Within r2SCAN meta-GGA, AlGaIn2O6 (space group Cm) (ε_biax = +2% in the (001) plane, all other strains zero) is found to have a hole eff. mass (directional harmonic avg.) of 2.819 m0, a strain energy per atom of 9.252 meV per atom and an average in-plane stress (tensile positive) of 6.463 GPa.

Within DFT (PBE), NbTaNa2O6 (space group P4/m) (ε_biax = +2% in the (001) plane) (remark: doubtful) is found to have a hole eff. mass (directional harmonic avg.) of 1.694 m0.

Within GLLB-SC, anti-K2NiF4-type Ba4As2O is found to have a hole eff. mass (directional harmonic avg.) of 0.422 m0.

PbZrO2Se (space group P4mm) (+2% biaxial strain in the (100) plane) was studied in DFT (PBE), where its hole eff. mass (directional harmonic avg.) equals 0.631 m0, its strain energy per atom equals 6.660 meV per atom and its average in-plane stress (tensile positive) equals 2.677 GPa.

TiK2Cl6 (space group P21/c) was studied in DFT (PBEsol) (remark: doubtful), where its hole eff. mass (directional harmonic avg.) equals 2.071 m0.

SnZnO3 (space group R32) (at 2.5 GPa) was studied in r2SCAN meta-GGA, where its hole eff. mass (directional harmonic avg.) equals 1.678 m0.

Experiment gives unstrained TiO2 (anatase, I41/amd) a hole mass of 0.8 m_e. Within DFT (PBE), rutile TiO2 (space group P42/mnm) (+0.75% biaxial strain in the (001) plane) is found to have a hole eff. mass (directional harmonic avg.) of 3.940 m0, a strain energy per atom of 1.233 meV per atom and an average in-plane stress (tensile positive) of 2.428 GPa.

GaInY2O6 (space group P-6m2) was studied in WC, where its hole eff. mass (directional harmonic avg.) equals 1.148 m0.